DFT results

According to HSE06 on r²SCAN geometries, an O atom (bonded to 1 Ga and 3 Zn; to 1 Ga and 2 Zn without the defect; 3.19 Å from the defect) at an O vacancy with one H 4.0 Å away (charge +1; as H on metal; the missing O was bonded to 1 In and 2 Zn; the metals nearest to the vacant site are Zn at 1.8 Å, In at 2.2 Å, Zn at 2.3 Å, In at 2.8 Å and Ga at 3.1 Å) in amorphous InGaZnO₄ cooled from the melt at 270 K/ps (remark: such values missed their lab check; a learned potential made the glass; includes a lasting rearrangement of the glass) has a quadrupole coupling C_Q of ¹⁷O of -3.91 MHz.
At the DFT-PBEsol level, Co substituting for Ni at the Σ5 (210)[001] symmetric tilt grain boundary in CsCl-type NiAl (1.36 solute atoms per nm²) (remark: the solute's site lies off the boundary plane; the functionals differ on the solute's moment) shows a magnetic moment of the Co solute of 0.00 μB.
According to r²SCAN+rVV10, a C₃≡Si• centre near the nitrided SiO₂/4H-SiC interfaces on the polar faces (0.7 Å into the 4H-SiC from interface 1, the Si face, (0001), of 4H-SiC against nitrided SiO2, total charge 0, reaction: Si-F + H2O → Si-OH + HF) (remark: one path at one site in one model; an end point may not be fully relaxed; the path dips below its start; not checked against measurements) has an energy of the initial state relative to the neutral passivated site alone and H2O in the gas of 0.04 eV.
At the hybrid DFT (HSE06) level, the C(Ge)–N(Ge) center in Ge (at the measured lattice, charge -2, spin 1/2, about C1 symmetry, nucleus: Ge with 4 Ge at 2.45 to 2.53 Å, 2.53 Å from the atom with the most spin) (remark: probably depends on the cell's size) shows a net spin on the atom (in its Voronoi cell) of 0.068 electrons, a net s spin on the atom (in its PAW sphere) of 0.007 electrons, a net p spin on the atom (in its PAW sphere) of 0.031 electrons and a net d spin on the atom (in its PAW sphere) of 0.002 electrons.
At the r²SCAN+rVV10 level, a single platinum adatom on a bare MgO(100) surface shows a distance to the nearest O atom (at its lowest site) of 1.95 Å, a height above the clean surface's outermost atom (at its lowest site) of 1.91 Å, a Bader charge (at its lowest site) of -0.40 e and a magnitude of its Hirshfeld spin moment (at its lowest site) of 0.00 μB.
According to PBEsol ΔSCF on r²SCAN+rVV10 geometries, an Al atom (bonded to O and 2 C, and to O of the surface) of intact adsorbed AlMe2(OiPr) on siloxane-bridged bare (0001) termination of α-quartz SiO₂ (coverage 0.70 per nm²) (remark: its lab check passed, but had no case like this; its calibration, in a metal, may not carry over) has a core-level Al 2p3/2 binding energy (from the vacuum level of the adsorbate-free surface, calibrated to one measured line) of 79.24 eV.
At the DFT (r2SCAN) level, an O atom (bonded to 1 In, 2 Ga and 1 Zn; 3.67 Å from the defect) at interstitial H (charge -1; as H on metal; nearest metals Ga at 1.9 Å, Ga at 2.0 Å, In at 2.0 Å, Zn at 2.6 Å and In at 3.3 Å) in non-crystalline In–Ga–Zn oxide with [In]:[Ga]:[Zn] = 2:3:1 (remark: such values missed their lab check; a learned potential made the glass; usually not the lowest form at this charge) shows a quadrupole coupling C_Q of ¹⁷O of 3.99 MHz and a field-gradient asymmetry η of 0.60.
According to optB88-vdW//rev-vdW-DF2, the reaction AlCpI* → Al(Cp)* + I* on Al-terminated Ni2Al3(10-11) (remark: the same calculation in rev-vdW-DF2 missed its lab check) has an activation barrier from the adsorbed reactant of 0.11 eV.
At the r²SCAN on HSE06 geometries level, the N(O)–S(O) center in OZn (charge +2, spin 1/2, about C1 symmetry, nucleus: N with 1 S at 1.67 Å and 3 Zn at 2.05 to 2.09 Å, part of the defect and with the most spin) shows a quadrupole coupling eQVzz/h of ¹⁴N of -4.65 MHz and a net spin on the atom (in its Voronoi cell) of 0.388 electrons.
According to RPBE, C at the Σ3 (110) twist grain boundary in bcc W (one solute atom per 0.85 nm²) (remark: only its sign in r2SCAN was checked against measurements) has a Rice-Wang change in the work of separation per solute atom (negative if embrittling) (solute at its most stable site on either fracture surface) of -0.72 eV.
According to PBEsol on rescaled r²SCAN geometries, the V_Zr–S complex in Si₂Zr [#63] (S next to 2 Si and 5 Zr, host Si displaced off the lattice sites, including the vacancy's formation, S taken from H2S with release of H2, removed Zr referred to the pure element) (remark: not checked against measurements) has a solution energy (without zero-point energy) of 4.64 eV and a solution energy (with zero-point energy from r2SCAN) of 4.54 eV.
At the transition-state theory on HSE06-D3(BJ)//r²SCAN+rVV10 level, the etch step Br2(g) → Br (on a further Si) + Br (on a further Si), with the surface's Si-Si parted (the first reaction of Br2 near the Si-Si back bond of (*Si)SiF3; once the site has reacted with 2 F2) on Si(100)-(2×1), with one F on each dimer atom (1.18 nm² cell) (remark: r2SCAN+rVV10 missed its lab check on barriers; another bond may react more easily) shows a log10 of the rate of crossing the barrier in s⁻¹ (from the gas at 1 Torr, per free site, 25 °C) of -3.9, a log10 of the rate of crossing the barrier in s⁻¹ (from the gas at 1 Torr, per free site, 250 °C) of -1.4, a log10 of the rate of crossing the barrier in s⁻¹ (from the gas at 1 Torr, per free site, 600 °C) of 0.0, a log10 of the rate constant of crossing the barrier in s⁻¹ (from the adsorbed state, 25 °C) of 2.4, a log10 of the rate constant of crossing the barrier in s⁻¹ (from the adsorbed state, 250 °C) of 6.5 and a log10 of the rate constant of crossing the barrier in s⁻¹ (from the adsorbed state, 600 °C) of 8.7.
According to r²SCAN ΔSCF on HSE06 geometries, a Si atom (bonded to 3 O at 1.61 to 1.65 Å and 1 Si at 2.52 Å; 1.3 Å from the defect's centre; 5.6 Å into the amorphous SiO2 from the other interface) at an O vacancy (charge 0; 5.6 Å into the amorphous SiO2 from the interface) in a stack of SiO₂ on Si₀.₇₅Ge₀.₂₅(001) pseudomorphic to Si (remark: atoms' shifts narrowly missed their lab check; one small model of the interface; the alloy is an ordered stand-in; the frozen core made Si's shifts 12% too large in test molecules; includes this model's interface dipole) has a core-level Si 2p binding-energy shift (relative to the mean line inside the Si0.75Ge0.25 without the defect) of 3.75 eV.
According to r²SCAN + one-dimensional multiphonon theory with HSE06 coupling, the C(Al) defect in AlN (net spin 1 μB at charge 0 and 0 μB at charge -1) (remark: such values missed their lab check badly, and real capture can be far faster) has a direct multiphonon capture cross-section at 300 K (electron capture at charge 0) of 4.4e-15 cm².
At the rev-vdW-DF2 level, the nitrogen atom adsorbed on the Ni/Si termination of NiSi(010) (axes b < a < c, the most weakly bound atom of an adsorbed layer of 10.4 N atoms/nm² (6 per cell), with the others left on the surface, most stable site) shows a height of N above the clean surface's top atoms of 0.01 Å, a distance from N to the nearest Si of 1.74 Å, a distance from N to the nearest Ni of 1.83 Å, a distance from N to the nearest other N of the layer of 2.87 Å and a Bader charge of N of -1.82 e.
At the ωB97X-D3(BJ) level, the gas-phase reaction of the precursor Ir(C₂H₄)(acac) with the co-reactant SiH₂Cl₂, giving Ir(SiH₂Cl)(C₂H₄)(acac)Cl by oxidative addition (acac: acetylacetonate) shows a Si-Cl distance (broken bond, in the product) of 2.83 Å, a Si-Cl Mayer bond order (broken bond, in the product) of 0.21, a Ir-Si distance (new bond in the product) of 2.28 Å, a Ir-Si Mayer bond order (new bond in the product) of 0.98, a Ir-Cl distance (new bond in the product) of 2.32 Å and a Ir-Cl Mayer bond order (new bond in the product) of 0.77.